First-principles data

Zr₂CS MAX phase, under biaxial strain of +1.5% in the (101̄0) plane by HSE03 => density of states within about 0.2 eV of the Fermi level 0.195 states/eV per atom
rhombohedral As1 Cd1 N1 Th1 (space group R3̄m, no. 166), uniaxially strained by -1.5% along [112̄0] by HSE06 => lattice constant c 33.06 Å, density 8.695 g/cm³, mean distance to the nearest neighbour 2.447 Å, shortest distance from Th to its first shell of neighbours 2.288 Å, longest distance from Th to its first shell of neighbours 2.480 Å, mean transverse strain 0.443 %
trigonal Hf1 S1 Se1 (space group P3m1, no. 156), under 1.5 GPa by r²SCAN+D3(BJ) (remark: without LO-TO splitting) => highest zone-center phonon frequency 332 cm-1
tetragonal Au4 Li1 Ni1 (space group P4/mmm, no. 123) by SevenNet-l3i5 (machine-learned potential) => formation energy -0.11 eV/atom
La2CrMoO8 (space group C2), +3% uniaxial strain along [001], other dimensions held by r2SCAN => lowest optical phonon at the zone centre (negative if imaginary) 88.36 cm⁻¹
rhombohedral Hf2 In2 N1 (space group R3̄m, no. 166) by r2SCAN => lowest optical phonon at the zone centre (negative if imaginary) 57.60 cm⁻¹
trigonal I6 Mg2 V1 (space group P3̄1m, no. 162) by r²SCAN+D3(BJ)+SOC => net magnetic moment 0.33 μB/atom
orthorhombic Hf1 Nb2 Rh6 Zn3 (space group Immm, no. 71) by HSE06 => calculated band gap 0.00 eV
cubic Ba1 Ca1 Ge2 O6 (space group Fm3̄m, no. 225) by r2SCAN => mean electron effective mass 0.15 m_e
monoclinic Cl1 F1 O6 Sc2 Se2 (space group Pm, no. 6) by r2SCAN => calculated band gap 4.51 eV
cubic Al2 Ni1 Pt1 (space group Fm3̄m, no. 225) by HSE06 => density of states within about 0.2 eV of the Fermi level 0.268 states/eV per atom, mean Fermi velocity 11.27 10⁵ m/s
tetragonal Li1 Na1 O4 Se1 (space group I4̄, no. 82) by DD-r²SCANH => calculated band gap 9.10 eV